## delafossite AgInO$_2$ in R$\bar{3}$m, no. 166, (11$\bar{2}$0) face, 6.6 Å film
GGA-PBEsol results
average nearest-neighbor distance: 2.057 angstrom
slab thickness between the outermost nuclei: 5.010 angstrom
separation of the closest pair of atoms: 2.026 angstrom